Calculated properties

dissociation of MoBr₂* into MoBr* and Br* on Si-terminated hexagonal MoSi₂(101̄1); optB88-vdW//rev-vdW-DF2 (remark: this method puts whole depositions too far uphill; the surface itself rearranges); reaction energy with each species adsorbed separately -0.36 eV
otherwise hydrogen-terminated Ge(001) 2x1 surface, reaction SnH3* + H* → SnH2* + H2(g) (elimination from an adsorbed fragment; the group's H leaves with the other site's H) at the two atoms of one dimer (Ge-SnH3 and Ge-H), periodic surface cell, 2.56 nm²; HSE06-D3(BJ)//r2SCAN+rVV10 (remark: not checked against measurements); ΔE_r at the best site identified, products at infinite separation 0.90 eV
Ga₂O₃ (amorphous), reaction Ga-O + HBr → Ga-Br + H-O of one molecule with one Ga-O bond, mean from a sample of 3 typical bonds; PBE0-D3(BJ) on r2SCAN+rVV10 geometries (remark: the same calculation in r2SCAN+rVV10 missed its lab check on reaction energies; a learned potential made the glass; the search is unsure in glasses with a metal; many such bonds gave no path; at some sites the attacked bond doesn't fully break; at some sites it includes a lasting rearrangement of the glass); ΔE_r with respect to the isolated gas molecule and the empty glass host (exothermic if < 0) 1.34 eV
α-cristobalite SiO2(101) with 4.9 single silanols per nm², reaction Zn-O-H* + TiCl4 → Zn-O-TiCl3* + HCl (next cycle's ligand exchange; following O-H* + ZnMe2 → O-ZnMe* + CH4 and then O-ZnMe* + H2O → O-Zn(OH)* + CH4; the grafted Zn is bonded to one O and one OH of the surface), 1.63 nm² cell; HSE06-D3(BJ)//r2SCAN+rVV10 with a ωB97M-V cluster correction (remark: not checked against measurements; other bonds change too); E_rxn (non-interacting reactants to non-interacting products) -0.68 eV; reaction energy ΔE_r before product desorption, referenced to the separated reactants -0.95 eV; energy required to desorb the gaseous product 0.27 eV
reaction Ta(N(CH3)2)5(NH2)* + H* → Ta(N(CH3)2)4(NH2)* + HN(CH3)2* on N-terminated ε-TaN(10-11); r2SCAN+rVV10//rev-vdW-DF2 (remark: this method puts whole depositions too far uphill); reaction energy with each species adsorbed separately -1.64 eV
reaction AlCpI* → AlI* + (Cp)* on Al-terminated Ni2Al3(10-11); RPBE//rev-vdW-DF2 (remark: this method puts whole depositions too far uphill); reaction energy with each species adsorbed separately -0.83 eV
dissociation of adsorbed CH₃OH into CH₂OH* and H* on Rh(111) bearing 1.3 hexafluoroacetylacetonate per nm², 1.57 nm² cell, hfac: hexafluoroacetylacetonate; rev-vdW-DF2 (remark: not checked against measurements); reaction energy with each species adsorbed separately 0.04 eV
H transfer from adsorbed CH₃C(CH₂)NH₂ to the Ni/Si-terminated NiSi(010) surface (unit cell with b < a < c) to give CH₂C(CH₂)NH₂* and H*; RPBE//rev-vdW-DF2 (remark: not checked against measurements); reaction energy with each species adsorbed separately 0.23 eV
dissociation of adsorbed H₂ into 2 adsorbed H on Al-terminated Al₃Ti(110) precovered with Cl at 11.4 atoms/nm², cell cross-section 1.4 nm^2; optB88-vdW//rev-vdW-DF2 (remark: not checked against measurements; the surface itself rearranges; an adsorbed state may be short-lived; the layer rearranges into a lower form than its reference; the layer has a lower arrangement that the search missed; may include a further rebuilding of the surface); reaction energy with each species adsorbed separately -0.50 eV
bare W(110), reaction NMe2* + H* → HNMe2 (ligand's removal by adsorbed hydrogen; following HNMe2 → NMe2* + H*), 1.13 nm² cell; rev-vdW-DF2//r2SCAN+rVV10 (remark: not checked against measurements); energy of reaction to the separated products 2.15 eV
Pt(c-CH₂CH₂CHCHCH₂CHCHCH)(CH₃)₂* → Pt(CH₃)₂* + c-CH₂CH₂CHCHCH₂CHCHCH* on Pt(111); r2SCAN+rVV10//rev-vdW-DF2 (remark: this method puts whole depositions too far uphill; an adsorbate's ring lies on the surface, and has nearly left its metal); reaction energy with each species adsorbed separately -0.44 eV
the reaction ScCp3* + H* → ScCp2* + CpH* on Sc/Si-terminated ScSi(010) (axes c < a < b); r2SCAN+rVV10//rev-vdW-DF2 (remark: this method puts whole depositions too far uphill; an adsorbate's ring lies on the surface, and has nearly left its metal); reaction energy with each species adsorbed separately -0.08 eV
the reaction CH3CH2CH3* → CH3CH2CH2* + H* on Si-terminated ZrSi2(021) (axes c < a < b); rev-vdW-DF2 (remark: not checked against measurements); reaction energy with each species adsorbed separately -0.76 eV
monoclinic HfO₂(1̄11) hydroxylated to 2.3 terminal OH/nm² and 2.3 bridging OH/nm², reaction O-H* + NbCl5 → O-NbCl4* + HCl (first ligand exchange), slab area 1.31 nm² per cell; r2SCAN+rVV10 (remark: not checked against measurements; other bonds change too); reaction energy ΔE_r before product desorption, referenced to the separated reactants -2.32 eV
fragmentation of Si(CH₃)₃(OC(CH₃)(CHC(CH₃)(O))) adsorbed on Cu(111) into the surface species Si(CH₃)₃ and 2,4-pentanedionate, acac: acetylacetonate; rev-vdW-DF2 (remark: not checked against measurements); reaction energy with each species adsorbed separately 0.55 eV
Mo(CO)₅* dissociation to Mo(CO)₄* + CO* on β-Mo₂N(001) (Mo/N termination); optB88-vdW//rev-vdW-DF2 (remark: this method puts whole depositions too far uphill; a bond is so stretched that an adsorbate may be little more than its pieces; a ligand is bound by another atom than usual); reaction energy with each species adsorbed separately 0.00 eV
reaction Ru(Me-amd)* → Ru* + Me-amd* on Al/Ru-terminated RuAl(110), Me-amd: N,N'-dimethylacetamidinate; r2SCAN+rVV10//rev-vdW-DF2 (remark: this method puts whole depositions too far uphill; the slab's lower magnetic state isn't used); reaction energy with each species adsorbed separately 0.24 eV
CH₃CH₂OH* → CH₂CH₂OH* + H* on Ir(111) already carrying 2.9 × 10¹⁴ PF₃/cm², cell cross-section 1.03 nm^2; RPBE//rev-vdW-DF2 (remark: not checked against measurements); reaction energy with each species adsorbed separately 0.35 eV
reaction HfCpNCl* → HfCpCl* + N* on Hf/N-terminated HfN(100); rev-vdW-DF2 (remark: this method puts whole depositions too far uphill); reaction energy with each species adsorbed separately 2.13 eV
surface reaction NH₃* → NH₂* + H* over Ru(101̄5) in the presence of 1.8 adsorbed acac groups per nm², 1.69 nm² cell, acac: acetylacetonate; optB88-vdW//rev-vdW-DF2 (remark: not checked against measurements); reaction energy with each species adsorbed separately -0.24 eV
otherwise clean Si(001)(2×1), reaction CH3* → CH2* + H* (decomposition of an adsorbed fragment; the group's H moves to a surface Si atom that is bonded to its site, and its C atom bonds to a surface Si atom that is bonded to its site) at neighbouring atoms of two dimers in one row (Si-CH3 and Si-H), slab area 2.36 nm² per cell; rev-vdW-DF2//r2SCAN+rVV10 (remark: not checked against measurements); reaction energy (to the product, at the best site found) 0.07 eV
non-crystalline SiOₓ of composition x = 1.5 (Si₄₄O₆₆ cell), reaction Si-O + NH3 → Si-NH2 + H-O of one molecule with one Si-O bond, mean from a sample of 3 typical bonds; PBE0-D3(BJ) on r2SCAN+rVV10 geometries (remark: the same calculation in r2SCAN+rVV10 missed its lab check on reaction energies; the glass is a bond-switching model); ΔE_r with respect to the isolated gas molecule and the empty glass host (exothermic if < 0) 1.15 eV
Si₂N₂O (amorphous), reaction Si-O + CH3OH → Si-OCH3 + H-O of one molecule with one Si-O bond, one bond chosen as representative, 1.64 Å long, coordination 1 O + 3 N at the attacked Si and 2 Si at the leaving O, angle at that O 128°; r2SCAN on r2SCAN+rVV10 geometries (remark: the same calculation in r2SCAN+rVV10 missed its lab check on reaction energies; a learned potential made the glass; other bonds change too; the attacked bond doesn't fully break); ΔE_r with respect to the isolated gas molecule and the empty glass host (exothermic if < 0) 2.52 eV
fragmentation of adsorbed SiI₂CH₃ into CH₃ and SiI₂ adspecies on Si-terminated Mo₅Si₃(110); rev-vdW-DF2 (remark: not checked against measurements); reaction energy with each species adsorbed separately -0.22 eV